Calculated properties

[LAK on r2SCAN geometries] amorphous InGaZnO4 of low density (5.24 g/cm³), Ga atom (with a share of the trapped electrons; neighbours O at 1.84, 1.84 and 2.00 Å; nearest metal Ga at 2.42 Å; 3.32 Å from the defect) at interstitial H (charge -1; as a hydroxyl; nearest metals Zn at 2.5 Å, Ga at 2.7 Å, In at 2.9 Å, Ga at 3.3 Å and Ga at 3.6 Å) (remark: such values missed their lab check; a learned potential made the glass; metals trap two of the electrons, and in HSE06 such forms are almost never as stable as charge +1; includes a lasting rearrangement of the glass): ⁷¹Ga quadrupolar coupling constant C_Q = 26.5 MHz, quadrupolar asymmetry parameter η_Q = 0.37